Formula; Symmetry; Functional; Result
tetragonal Rh2FeSn; I4/mmm, #139; PBE; "spin moment of Rh 0.40 μB; spin moment of Fe 3.16 μB"
pyrite-type rhodium diselenide; Pa-3, #205; r²SCAN+rVV10; spin moment of Rh 0.00 μB